Computed values

Calculations on Se_i in Cd3BeSe4 in P-43m with DFT-HSE06 yield an E(+/0) - E_VBM of 0.44 eV, an E_CBM - E(+/0) of 1.68 eV, an E(0/2-) - E_VBM of 1.89 eV and an E_CBM - E(0/2-) of 0.23 eV.